Simulation summary

formula, space group, functional, refractive index n along [100] at λ = 589 nm, b-axis refractive index at 589 nm, index of refraction along c at a wavelength of 589 nm
orthorhombic Y4CrOS6, "Pmn21, No. 31", r²SCAN shifted to the HSE06 gap, 2.59, 2.61, 2.69